Computed values

NH2-functionalized α-cristobalite SiO2(101) with 4.9 groups/nm², reaction N-H* + Si2Cl6 → N-Si(SiCl3)Cl2* + HCl (first ligand exchange; SiCl3 = trichlorosilyl), 1.63 nm² surface cell / ωB97M-V//r²SCAN+rVV10 with a CCSD(T) cluster correction (remark: r2SCAN+rVV10 missed its lab check on barriers; a higher saddle may lie on the way; the surface is metastable, as it has a lower form) / activation barrier (from the adsorbed state) 0.51 eV / transition-state energy (relative to the separated reactants) -0.38 eV / reverse barrier (from the adsorbed products) 0.33 eV / overall barrier (largest rise from any state to a later one, desorption included) 0.51 eV
Si(110) with one H on each top Si atom, etch step (*Si)(*SiH)2SiCl + Cl(g) → (*SiH)2SiCl2 + *Si• (Cl• breaking the Si-Si back bond), 1.25 nm² surface cell / r²SCAN+rVV10 (remark: this method missed its lab check on barriers; no saddle was found; semilocal DFT tends to lower or remove radicals' barriers) / activation barrier (from the start of the path) 0.00 eV